{"formula": "Cu₂TeSe", "sg": "R3m", "xc": "r²SCAN", "Cu 3d orbital occupancy per atom": 9.6, "centroid of the occupied Cu 3d PDOS (EF = 0) [eV]": -2.70, "Te 5s orbital occupancy per atom": 1.8, "centroid of the occupied Te 5s PDOS (EF = 0) [eV]": -11.40, "Te 5p orbital occupancy per atom": 4.5, "centroid of the occupied Te 5p PDOS (EF = 0) [eV]": -2.91}